Computed values

LAK on r2SCAN geometries predicts that an O atom (bonded to 3 In and 1 Ga; 3.94 Å from the defect) at interstitial H (charge +1; as a hydroxyl; nearest metals Ga at 2.3 Å, In at 2.5 Å, In at 2.8 Å, In at 3.1 Å and Zn at 3.2 Å) in amorphous InGaZnO₄ generated with a cooling rate of 3 K/ps (remark: such values missed their lab check; a learned potential made the glass) has a ¹⁷O quadrupolar coupling constant C_Q of 2.65 MHz.